Calculated properties

wurtzite AlN (P63mc), Ti on Al's site next to Y on Al's site, in its lowest form at each charge
functional: r²SCAN
remark: not checked against measurements
relaxation volume (charge +1, Fermi level at the valence band top): 15.4 Å³
relaxation volume (charge +1, Fermi level at the conduction band bottom): 22.1 Å³
slope of the formation energy with tensile biaxial strain in the (001) plane (charge +1, Fermi level at the valence band top): -286 meV/%
slope of the formation energy with tensile strain under uniaxial stress along [100] (charge +1, Fermi level at the valence band top, minimum over orientations): -105 meV/%
slope of the formation energy with tensile strain under uniaxial stress along [100] (charge +1, Fermi level at the valence band top, maximum over orientations): -96 meV/%

clean MgO(100) surface, reaction MgCl2(NMe3)2* + 2 H* (on O) → Mg vacancy holding 2 H + MgCl2(NMe3)2(g) at a top Mg atom (originally bonded to 5 O), 1.41 nm² surface cell
functional: RPBE//r2SCAN+rVV10
remark: not checked against measurements; a state may be metastable
desorption energy of the etch product: 0.01 eV